GFN1-xTB (tight binding) predicts that Ga<sub>3</sub>InO<sub>6</sub> (R3) (+1% biaxial strain in the (0001) plane) has an average volume per atom of 11.2 A^3/atom. GW (G₀W₀@PBEsol) predicts that Ge2Si (C2/m) has a computed bandgap energy of 0.87 eV. PBE predicts that Co<sub>2</sub>LaAs<sub>2</sub> (I4/mmm) (remark: doubtful: it includes the strain energy of another functional's geometry) has an E<sub>form</sub> of -0.75 eV per atom. SCAN gives Hf<sub>3</sub>GeO<sub>8</sub> (P-4m2) (remark: doubtful: it includes the strain energy of another functional's geometry) an E<sub>form</sub> of -3.23 eV per atom. r2SCAN predicts that Al<sub>3</sub>As<sub>2</sub>Sb (P3m1) (+0.5% biaxial strain in the (0001) plane) has a strain along the (0001) plane normal of -0.212 %. PET-OMat-S (machine-learned potential) predicts that Ru<sub>2</sub>YP<sub>2</sub> (I4/mmm) (+1% uniaxial strain along [001]) has a total energy per atom referenced to zero strain of 0.996 meV/atom and a σ<sub>uniaxial</sub> (tensile > 0) of 2.054 GPa. LDA gives Ta<sub>3</sub>ZrSi<sub>4</sub> (Pmm2) an average volume per atom of 15.9 A^3/atom. PBE+U predicts that V<sub>9</sub>K<sub>2</sub>O<sub>19</sub> (C2/m) has an E<sub>form</sub> of -2.36 eV per atom.